## atomic H adsorbed on Al/Ni-terminated NiAl(110) precovered with 0.6 Ni(Cp) per nm², lateral cell area: 1.64 nm²
optB88-vdW//rev-vdW-DF2 results
remark: the same calculation in rev-vdW-DF2 missed its lab check on clean surfaces
E$_{f}$ [reference species: H$_{2}$(g)]: -0.30 eV

## HfO$_{2}$(-111) (monoclinic, hydroxylated, 2.3 terminal OH nm⁻² + 2.3 bridging OH nm⁻²), Hf atom (in C3H8HfN; bonded to N, and to 3 O of the surface) of the adsorbed product of the step O-H* + (O)2Hf(NEtMe)2* → (O)3Hf(NEtMe)* + HNEtMe (earlier: Hf(NEtMe)4 binds at O-H and loses NEtMe as HNEtMe, then the grafted group loses NEtMe as HNEtMe to another O-H), areal coverage of 0.76 per square nanometer
r²SCAN ΔSCF on r²SCAN+rVV10 geometries results
remark: not checked against measurements; the product may have lower forms; less sure for a transition metal in a compound
chemical shift of the Hf 4f7/2 binding energy relative to hafnium bonded to 4 nitrogen atoms in gaseous tetrakis(ethylmethylamido)hafnium: 0.73 eV
initial-state part of the Hf 4f7/2 shift (relative to Hf bonded to 4 N in gaseous Hf(NEtMe)4): 1.34 eV
final-state (screening) part of the Hf 4f7/2 shift (relative to Hf bonded to 4 N in gaseous Hf(NEtMe)4): -0.61 eV

## a free-standing (100) film of 6 cation layers cut from rutile (P42/mnm) TiO2, 2×2 cell, with 3 NH3 taken up on each face per 54 Å² cell
PBEsol on r²SCAN+rVV10 geometries results
remark: not checked against measurements; these methods wrongly put other TiO2 phases below rutile
relative energy (bulk P42/mnm rutile plus free NH$_{3}$ at 0 K taken as zero): -15.7 meV per cation

## gas-phase ligand-exchange TS for WF$_{6}$ + Si$_{2}$H$_{6}$ → WHF$_{5}$ + SiH$_{3}$SiH$_{2}$F, singlet PES
ωB97X-D3(BJ) results
length of the forming Si–F bond: 1.93 Å
Mayer bond order (MBO) of the Si–F bond being formed: 0.46